Calculated properties

When BaCa₂PAs in P4mm (on the lattice of BaCa2PSb) is calculated with hybrid DFT (HSE06), the calculated Eg^dir is 2.293 eV.

We ran r2SCAN+D3(BJ) on MgLu₂SnO₆ in R3̄ and found that its average volume per atom is 12.3 Å3/atom.